First-principles data

When Zr3Ga [Pm-3m, cubic] is calculated with r2SCAN meta-GGA, the average distance an electron travels between collisions at 300 K is 4.357 nm.
When YZrLi2 [Fm-3m, cubic] is calculated with r2SCAN meta-GGA, the average distance an electron travels between collisions at 300 K is 2.373 nm.
We ran r2SCAN meta-GGA on LiAu2Si [Fm-3m, cubic] (remark: doubtful) and found that its average distance an electron travels between collisions at 300 K is 3.880 nm.
We ran DFT (PBEsol) on Ta2WRu [Fm-3m, cubic] and found that its average distance an electron travels between collisions at 300 K is 30.83 nm.